PBE gives ZnNiMn₂O₆ (R3, #146) a formation energy of -1.5 eV/atom.

r2SCAN gives PaON (F-43m) a formation energy of -3.0 eV/atom.

r2SCAN predicts that Na₂CaCuF₇ (Cmmm, #65) has a formation energy of -2.9 eV/atom.

r2SCAN predicts that niobium(II) sulfide (Pnma, #62) (no spin) has a formation energy of -1.1 eV/atom.

r2SCAN gives PdI2Br (C2) a formation energy of -0.3 eV/atom.

HSE06 predicts that Sm2O3 (C2/m) has a formation energy of -3.5 eV/atom. Measurements on Sm2O3 (C2/m) find a formation enthalpy of -433.9 kcal/mol (monoclinic, 298.15 K).

r²SCAN+U predicts that Ni₃UO₆ (I4/mmm, #139) has a formation energy of -2.0 eV/atom.

r2SCAN predicts that sodium bisulfide (P2₁3, #198) has a formation energy of -0.8 eV/atom. Experimentally, NaHS (R-3m) has a formation enthalpy of -237.23 kJ/mol, or -0.81957 eV/atom (298 K).

r²SCANh gives SrZn2P2 (P-3m1) a formation energy of -0.9 eV/atom.

HSEsol predicts that barium titanium selenide (P6₃mc, #186) has a formation energy of -1.7 eV/atom.

r2SCAN gives La3SmAl2 (P21/m) a formation energy of -0.3 eV/atom.

r²SCAN+rVV10 predicts that LuBi(PO₄)₂ (I4̄m2, #119) has a formation energy of -2.7 eV/atom.

PBE predicts that ThCu2P2 (P-3m1) has a formation energy of -0.8 eV/atom.

r2SCAN predicts that ZrVCo (Cmcm, #63) has a formation energy of -0.2 eV/atom.

r2SCAN gives LiCN (P63mc) a formation energy of -0.3 eV/atom. Experiment gives LiCN (Pnma) a formation enthalpy of -121 kJ/mol.

r²SCAN+rVV10 gives Zr2N2Se (P63/mmc) a formation energy of -1.9 eV/atom.

r²SCANh gives ScBN₂ (I4̄2d, #122) a formation energy of -1.3 eV/atom.

r²SCAN+rVV10 predicts that ThGeF₈ (Pm, #6) has a formation energy of -3.5 eV/atom.

r2SCAN predicts that BaCaSiO4 (P3m1) has a formation energy of -3.3 eV/atom.

r2SCAN predicts that FeOs (Pm3̄m, #221) has a formation energy of 0.1 eV/atom.

r²SCAN+rVV10 gives U3O7(OH)4 (P1) a formation energy of -2.5 eV/atom.

r²SCAN+rVV10 predicts that BiCoS₃ (Pnma, #62) has a formation energy of -0.4 eV/atom.

r2SCAN predicts that RhSn4 (Im-3m) has a formation energy of 0.0 eV/atom.

PBE gives Y₂NiPtO₆ (P2₁/c, #14) a formation energy of -2.1 eV/atom.

PBEsol gives FeCr₃S₆ (R3, #146) a formation energy of -0.6 eV/atom.

LAK predicts that Li₃AlP₂ (I4̄2d, #122) has a formation energy of -0.8 eV/atom.

r²SCAN+U predicts that LiNi₂O₄ (Imma, #74) has a formation energy of -1.1 eV/atom.

r2SCAN gives hexagonal FeInO₃ (P6₃/mmc, #194) a formation energy of -1.8 eV/atom.

r2SCAN gives Mg₇Si₂O₈(OH)₆ (P6₃, #173) a formation energy of -2.5 eV/atom. In experiments on it, the formation enthalpy is -7114.6 kJ/mol, or -2.5427 eV/atom (phase A, 298 K, drop solution calorimetry).

PBE gives EuGa2 (I41/amd) a formation energy of -0.6 eV/atom.

r²SCAN+rVV10 predicts that lithium perchlorate (I4̄2m, #121) has a formation energy of -0.7 eV/atom. In experiments on LiClO4 (Pnma), the formation enthalpy is -381 kJ/mol, or -0.6581 eV/atom (298.15 K).

r²SCAN+rVV10 predicts that haydeeite (Cu₃Mg(OH)₆Cl₂) has a formation energy of -1.2 eV/atom.